Calculations on a periodic (101) heterostructure of rutile-structured TiO₂ and HfO₂ (cation planes per layer: 1/3, stress: zero, SG Pc, axes: ideal rutile) with DFT (LDA) (remark: the same calculation in PBEsol on the r2SCAN+rVV10 structure missed its lab check) yield an optical dielectric constant along the a axis of 5.04, an ε∞ along b of 5.13 and an optical-frequency dielectric constant for E ∥ c of 5.75.
With PBEsol on r2SCAN+rVV10 geometries, we obtain for the 8-formula-unit SrTiO₃ perovskite supercell with 4 Ba substituted for Sr (one quasi-random cell, (110) film at -2% biaxial strain, space group Ama2, pseudocubic axes a ≤ b) (remark: this method missed its lab check; for one orientation of the dopants) an optical dielectric constant along the a axis of 6.10, an ε∞ along b of 6.10 and an optical-frequency dielectric constant for E ∥ c of 6.40.
Calculations on an anatase TiO₂ supercell of 16 formula units with 3 V and 1 Li substituting for Ti (stress-free P1 structure, lowest-energy arrangement identified, parent anatase axes, a ≤ b) with PBEsol on r2SCAN+rVV10 geometries (remark: this method missed its lab check) yield an optical dielectric constant along the a axis of 6.77, an ε∞ along b of 6.58 and an optical-frequency dielectric constant for E ∥ c of 6.23.
With DFT (LDA), we obtain for perovskite SrTiO₃ with 1 Sr replaced by Nd and 1 Ti by Al in a supercell of 8 formula units (one special quasirandom structure, stress-free, space group P1, pseudo-cubic axes ordered a ≤ b ≤ c) (remark: the same calculation in PBEsol on the r2SCAN+rVV10 structure missed its lab check) an optical dielectric constant along the a axis of 5.93, an ε∞ along b of 5.98 and an optical-frequency dielectric constant for E ∥ c of 5.99.
Calculations on scandium-doped TiO₂ anatase with interstitial lithium (1 Sc in place of Ti and 1 Li_int in 16 formula units) (most stable arrangement identified, unstressed, Pmm2 (No. 25), ideal anatase frame with a ≤ b) with PBEsol on r2SCAN+rVV10 geometries (remark: this method missed its lab check) yield an optical dielectric constant along the a axis of 6.64, an ε∞ along b of 6.59 and an optical-frequency dielectric constant for E ∥ c of 6.05.
With DFT-PBEsol, we obtain for CaO:Ba (rock salt, 8 Ba_Ca in 16 f.u.) (one special quasirandom structure, stress-free, space group P1, pseudo-cubic axes ordered a ≤ b ≤ c) (remark: the same calculation in PBEsol on the r2SCAN+rVV10 structure missed its lab check) an optical dielectric constant along the a axis of 4.22, an ε∞ along b of 4.24 and an optical-frequency dielectric constant for E ∥ c of 4.22.
Calculations on 16-formula-unit rock-salt MgO supercell with 2 Hf_Mg and 2 V_Mg (lowest-energy configuration found, zero stress, space group C2/m, pseudocubic axes with a ≤ b ≤ c) with DFT-PBEsol (remark: the same calculation in PBEsol on the r2SCAN+rVV10 structure missed its lab check) yield an optical dielectric constant along the a axis of 3.47, an ε∞ along b of 3.45 and an optical-frequency dielectric constant for E ∥ c of 3.45.
With DFT-PBEsol, we obtain for the 8-formula-unit SrTiO₃ perovskite supercell with 4 Ca substituted for Sr (+2% biaxially strained (111) film modeled by one SQS, P1 space group, pseudocubic axes ordered a ≤ b ≤ c) (remark: the same calculation in PBEsol on the r2SCAN+rVV10 structure missed its lab check) an optical dielectric constant along the a axis of 5.95, an ε∞ along b of 5.76 and an optical-frequency dielectric constant for E ∥ c of 5.39.
With PBEsol on r2SCAN+rVV10 geometries, we obtain for the 8-formula-unit KTaO₃ perovskite supercell with 1 Na substituted for K (stress-free, space group Pm-3m, pseudocubic axes a ≤ b ≤ c) (remark: this method missed its lab check) an optical dielectric constant along the a axis of 5.43, an ε∞ along b of 5.43 and an optical-frequency dielectric constant for E ∥ c of 5.43.
Calculations on perovskite SrHfO₃ with 2 Na substituting for Sr and 1 O vacancy per 8 formula units (unstressed, most stable arrangement identified, Pm space group, pseudo-cubic notation with a ≤ b ≤ c) with PBEsol on r2SCAN+rVV10 geometries (remark: this method missed its lab check) yield an optical dielectric constant along the a axis of 4.30, an ε∞ along b of 4.31 and an optical-frequency dielectric constant for E ∥ c of 4.23.
With PBEsol on r2SCAN+rVV10 geometries, we obtain for perovskite BaTiO₃ with 2 Ba replaced by Bi and 2 Ti by Sc in a supercell of 8 formula units (monoclinic Cm, one special quasirandom structure, stress-free, pseudocubic axes a ≤ b ≤ c) (remark: this method missed its lab check) an optical dielectric constant along the a axis of 5.82, an ε∞ along b of 5.82 and an optical-frequency dielectric constant for E ∥ c of 5.35.
With DFT-PBEsol, we obtain for zinc-doped TiO₂ anatase with interstitial hydrogen (1 Zn in place of Ti and 2 H_int in 16 formula units) (stress-free P1 structure, lowest-energy arrangement identified, parent anatase axes, a ≤ b) (remark: the same calculation in PBEsol on the r2SCAN+rVV10 structure missed its lab check) an optical dielectric constant along the a axis of 6.58, an ε∞ along b of 6.61 and an optical-frequency dielectric constant for E ∥ c of 5.92.
Calculations on perovskite SrTiO₃ with 2 Na substituting for Sr and 1 O vacancy per 8 formula units (zero-stress geometry in P1, lowest-energy atomic arrangement found, axes chosen so that apc ≤ bpc ≤ cpc) with DFT-PBEsol (remark: the same calculation in PBEsol on the r2SCAN+rVV10 structure missed its lab check; its symmetry isn't settled) yield an optical dielectric constant along the a axis of 6.07, an ε∞ along b of 5.95 and an optical-frequency dielectric constant for E ∥ c of 5.68.